First-principles data

- gaseous MnCp(CO)2(N2), name: dicarbonyl(cyclopentadienyl)(dinitrogen)manganese: ωB97X-D3(BJ) Cp–Mn–N bond angle 123 degrees